Computed values

* BaHgPb [C2/m, #12], (0 0 1) face, film thickness 12.2 Å: DFT (PBEsol) electronic DOS in a window of about ±0.2 eV centered on the Fermi energy 0.490 states/eV per atom
* CsCl-type cobalt monoaluminide: DFT-LDA electronic DOS in a window of about ±0.2 eV centered on the Fermi energy 0.394 states/eV per atom, mean magnitude of the group velocity on the Fermi surface 3.387 10⁵ m/s
* FeB-type TiSi [Pnma], (001) surface, 7.5 Å film: PBE+D2 electronic DOS in a window of about ±0.2 eV centered on the Fermi energy 1.072 states/eV per atom
* C54 titanium digermanide, (1 0 0) face, film thickness 6.3 Å: MS2 electronic DOS in a window of about ±0.2 eV centered on the Fermi energy 0.819 states/eV per atom
* CuZr2 [C2/m], (110) surface, 12.0 Å film: DFT (PBEsol) electronic DOS in a window of about ±0.2 eV centered on the Fermi energy 1.120 states/eV per atom
* Mo3W4 [I4/mmm, #139]: DFT (PBEsol) (remark: doubtful) electronic DOS in a window of about ±0.2 eV centered on the Fermi energy 0.480 states/eV per atom
* nickel monosilicide (NiSi) [Pmmn, #59], (1 0 0) face, film thickness 4.4 Å: optB88-vdW electronic DOS in a window of about ±0.2 eV centered on the Fermi energy 0.338 states/eV per atom
* alpha-dititanium trioxide, (0001) face, film thickness 4.7 Å: revPBE electronic DOS in a window of about ±0.2 eV centered on the Fermi energy 0.661 states/eV per atom